NaLi2BP2O8 (P-1), positive charge carriers (holes) | r2SCAN + spin-orbit coupling | Seebeck coefficient at 600 K and a carrier concentration of 1e+18 cm⁻³: 768 uV/K | Seebeck coefficient at 600 K and a carrier concentration of 1e+19 cm⁻³: 570 uV/K | Seebeck coefficient at 600 K and a carrier concentration of 1e+20 cm⁻³: 372 uV/K | Seebeck coefficient at 600 K and a carrier concentration of 1e+21 cm⁻³: 182 uV/K
aluminium vanadate (C2221), positive charge carriers (holes) | HSE06 + spin-orbit coupling | Seebeck coefficient at 600 K and a carrier concentration of 1e+18 cm⁻³: 819 uV/K | Seebeck coefficient at 600 K and a carrier concentration of 1e+19 cm⁻³: 621 uV/K | Seebeck coefficient at 600 K and a carrier concentration of 1e+20 cm⁻³: 422 uV/K | Seebeck coefficient at 600 K and a carrier concentration of 1e+21 cm⁻³: 223 uV/K